DFT results

| compound | case | theory | remark | Fermi-referenced Ru 3d5/2 XPS binding energy calibrated to a single measured peak [eV] | ruthenium 3d5/2 core-electron binding energy shift (ΔCEBE) from the same level in the substrate [eV] |
|---|---|---|---|---|---|
| Ru(0001) (clean surface) | surface Ru atom (bonded to 9 Ru, and to O of the adsorbate; level with the adsorbate-free surface's top heavy atom; one of 5 alike) beside reacted RuO4 (split into O2Ru (on Ru) and 2 × O (on Ru)), coverage 0.99 × 10¹⁴ cm⁻² | RPBE ΔSCF on r²SCAN+rVV10 geometries | its lab check passed, but had no case like this; other products may be lower | 279.99 | -0.01 |